crystal & system & theory & remark & result \\
\hline
an O vacancy near the interface of amorphous HfO2 on amorphous InGa3Zn2O8 & 1.7 Å into the amorphous InGa3Zn2O8 from interface 2, at a site bonded to 2 Ga + 1 In + 1 Zn & HISS & one site in one model; one charge is only metastable; the glass itself may hold the carrier; a nearby site is lower; a lower state of another sort isn't counted; not converged with the cell's size; a lower structure may be missing; the same calculation in HSE06 missed its lab check & +2/+1 trap level above the valence band edge of amorphous InGa$_{3}$Zn$_{2}$O$_{8}$ 4.21 eV \\
interstitial O near the interface of amorphous Al2O3 on amorphous InGa3Zn2O8 & 0.9 Å into the amorphous InGa3Zn2O8 from interface 2, bonded to 1 Al + 1 In + 1 O at charge +2, bonded to 1 Ga + 1 In + 1 Zn at charge -2 & HSE06 & one site in one model; a metastable level; the glass itself may hold the carrier; includes a wider rearrangement of the stack; the defect moves or rebonds away from this site; not converged with the cell's size; its depth differs with its charge; this method missed its lab check & 0/-1 trap level above the valence band edge of amorphous InGa$_{3}$Zn$_{2}$O$_{8}$ 2.04 eV; (0/-1) charge transition level below the CBM of amorphous InGa$_{3}$Zn$_{2}$O$_{8}$ 0.82 eV; 0/-1 trap level above the valence band edge of amorphous Al$_{2}$O$_{3}$ 1.66 eV; (0/-1) charge transition level below the CBM of amorphous Al$_{2}$O$_{3}$ 3.78 eV \\